Simulation summary

Crystal  Symmetry  Case  Functional  Remark  Result
orthorhombic ReMoS4  Pmma, #51  under an applied pressure of 2 GPa  DFT-PBE  -  density of states within about 0.4 eV of the Fermi level 0.401 states/eV per atom
trigonal Nb8Al2C3N3  P-3m1, #164  -  SCAN  -  density of states within about 0.4 eV of the Fermi level 0.392 states/eV per atom
orthorhombic HfNbTi2O8  Pmmm, #47  ε_biax = +2% in the (100) plane  DFT-PBE  doubtful  density of states within about 0.4 eV of the Fermi level 0.309 states/eV per atom; spin polarisation near the Fermi level 18.81 %
HfTa5C6  C2/m  +2.25% shear strain between [010] and [001]  rev-vdW-DF2  -  density of states within about 0.4 eV of the Fermi level 0.298 states/eV per atom
orthorhombic Si3C2Ge  Cmc21, #36  under an applied pressure of 16 GPa  GFN1-xTB (tight binding)  -  density of states within about 0.4 eV of the Fermi level 0.195 states/eV per atom
orthorhombic TiVGa5  Pmc21, #26  ε_biax = +2% in the (010) plane  PW91  -  density of states within about 0.4 eV of the Fermi level 0.509 states/eV per atom
hexagonal Cu12AlZnBi2  P-6m2, #187  -2.4% strain along the [11-20] axis, no transverse cell relaxation  DFT-PBEsol  -  density of states within about 0.4 eV of the Fermi level 0.312 states/eV per atom; energy relative to the unstrained cell 3.680 meV/atom; uniaxial stress, positive in tension -3.841 GPa
monoclinic In2Ga3AlP6  Cm, #8  under an applied pressure of 6 GPa  DFT-PBEsol  doubtful: the average over energy may be far from the value at the Fermi level itself, and can even change the other way  density of states within about 0.4 eV of the Fermi level 0.283 states/eV per atom
Ti3C2Al  P63/mmc  -  DFT (r2SCAN)  -  density of states within about 0.4 eV of the Fermi level 0.297 states/eV per atom
trigonal W3NbS7Se  P3m1, #156  +2% biaxial strain parallel to (0001), zero out-of-plane strain  GFN1-xTB (tight binding)  -  density of states within about 0.4 eV of the Fermi level 0.248 states/eV per atom; energy relative to the unstrained cell 9.054 meV/atom; mean in-plane stress, positive in tension 3.974 GPa
monoclinic ZrSnS4  C2/m, #12  -  DFT (LDA)  -  density of states within about 0.4 eV of the Fermi level 0.164 states/eV per atom
monoclinic Be5Fe2Al4  C2/m, #12  ε_biax = +1.2% in the (001) plane  DFT-PBE  -  density of states within about 0.4 eV of the Fermi level 0.380 states/eV per atom; energy relative to the unstrained cell 2.969 meV/atom; mean in-plane stress, positive in tension 3.514 GPa
tetragonal HfZr2NbO8  P-4m2, #115  -3% biaxial strain parallel to (110), zero out-of-plane strain  DFT-PBEsol  doubtful  density of states within about 0.4 eV of the Fermi level 0.250 states/eV per atom
AuCu3Sn4  C2  +1% biaxial strain in the (001) plane, other dimensions held  DFT (r2SCAN)  -  density of states within about 0.4 eV of the Fermi level 0.320 states/eV per atom; energy relative to the unstrained cell 2.447 meV/atom; mean in-plane stress, positive in tension 1.902 GPa
Sn2MnO4  Fmmm  -  DFT-PBE  -  density of states within about 0.4 eV of the Fermi level 0.108 states/eV per atom; largest spin moment on one atom 2.629 μB
WSiC2  Cm  -  DFT (r2SCAN)  -  density of states within about 0.4 eV of the Fermi level 0.315 states/eV per atom
cubic MoSe2  Pa-3, #205  under an applied pressure of 3 GPa  DFT-PBEsol  -  density of states within about 0.4 eV of the Fermi level 0.684 states/eV per atom; spin polarisation near the Fermi level -10.03 %; largest spin moment on one atom 1.521 μB
trigonal Mo4S5SeTe2  P3m1, #156  under an applied pressure of 3 GPa  DFT (LDA)  doubtful  density of states within about 0.4 eV of the Fermi level 0.102 states/eV per atom
CoNi2B3  C2/m  at 1.5 GPa  WC  -  density of states within about 0.4 eV of the Fermi level 0.369 states/eV per atom
orthorhombic VMo2NbO8  Pmmm, #47  under an applied pressure of 12 GPa  LAK  doubtful  density of states within about 0.4 eV of the Fermi level 0.551 states/eV per atom
tetragonal La3FeAl2O9  P4/mmm, #123  under an applied pressure of 4 GPa  DFT-PBE  -  density of states within about 0.4 eV of the Fermi level 0.184 states/eV per atom; spin polarisation near the Fermi level -59.78 %
rhombohedral Ta6NbC7  R-3m, #166  under an applied pressure of 9 GPa  DFT (r2SCAN)  -  density of states within about 0.4 eV of the Fermi level 0.297 states/eV per atom
Ta3Si3C4Ge2  P3m1  at 20 GPa  DFT (r2SCAN)  -  density of states within about 0.4 eV of the Fermi level 0.338 states/eV per atom
Sn3MoSe8  Pmm2  -  vdW-DF-cx  doubtful  density of states within about 0.4 eV of the Fermi level 0.401 states/eV per atom
tetragonal Cu2Sb  P4/nmm, #129  -  DFT-PBE  -  density of states within about 0.4 eV of the Fermi level 0.320 states/eV per atom
monoclinic Ni8GeSi7  Pm, #6  +4.5% strain along the [100] axis, no transverse cell relaxation  DFT-PBEsol  -  density of states within about 0.4 eV of the Fermi level 0.287 states/eV per atom; uniaxial stress, positive in tension 11.41 GPa
Pd3As  I-4  -  rSCAN  -  density of states within about 0.4 eV of the Fermi level 0.414 states/eV per atom
orthorhombic ZrTiN2  Cmmm, #65  ε_biax = -1% in the (010) plane  DFT (r2SCAN)  -  density of states within about 0.4 eV of the Fermi level 0.374 states/eV per atom; energy relative to the unstrained cell 3.985 meV/atom; mean in-plane stress, positive in tension -5.550 GPa
tetragonal HgBa2Ca2Pd3O8  P4/mmm, #123  -  DFT (LDA)  doubtful  density of states within about 0.4 eV of the Fermi level 0.247 states/eV per atom
monoclinic ZrTi7N8  C2/m, #12  -  rSCAN  -  density of states within about 0.4 eV of the Fermi level 0.390 states/eV per atom
monoclinic Ta5NbN6  Cm, #8  +2% uniaxial deformation along [100]  DFT (r2SCAN)  doubtful  density of states within about 0.4 eV of the Fermi level 0.104 states/eV per atom
trigonal CrTiHfN3  P3m1, #156  -  DFT (r2SCAN)  -  density of states within about 0.4 eV of the Fermi level 0.271 states/eV per atom; largest spin moment on one atom 2.475 μB